Simulation summary

Formula, Symmetry, measured, Functional, Result
Ir3ScC, "Pm-3m, cubic", "a = 3.994 Å (filled Cu3Au type, slightly carbon-deficient ScIr3C1-x, in equilibrium with ScIr2 and C)", r²SCAN, density 15.05 g/cm³; mean distance to the nearest neighbour 2.231 Å; lattice constant a 4.120 Å; mean distance from the Ir site to its 2 nearest neighbours 2.060 Å
TiMo3Ru4, P-6m2, -, GGA-PBEsol, density 10.72 g/cm³; mean distance to the nearest neighbour 2.686 Å; lattice constant a 2.758 Å; lattice constant c 17.41 Å; mean distance from the Ti site to its 12 nearest neighbours 2.727 Å
ZnCd3O4, "Pm, monoclinic", -, r²SCAN, density 6.441 g/cm³; mean distance to the nearest neighbour 2.078 Å; lattice constant a 5.604 Å; lattice constant b 3.491 Å; lattice constant c 6.148 Å; β of the conventional cell 90.40 °
Pd2Rb4SeS3, "Cm, monoclinic", -, r²SCAN, density 4.444 g/cm³; mean distance to the nearest neighbour 2.799 Å; lattice constant a 8.313 Å; lattice constant b 9.925 Å; lattice constant c 7.380 Å; β of the conventional cell 116.4 °